Calculated properties

Task: estimate the DD-RSH-CAM result for a K_B center in zinc-blende boron nitride.
Answer: distance from the K atom to its nearest neighbour, N (charge +2) 2.02 Å, displacement of the K atom from the lattice site (charge +2) 0.01 Å, distance from the K atom to its nearest neighbour, N (charge +1) 1.97 Å, displacement of the K atom from the lattice site (charge +1) 0.24 Å, distance from the K atom to its nearest neighbour, N (charge 0) 1.93 Å and displacement of the K atom from the lattice site (charge 0) 0.33 Å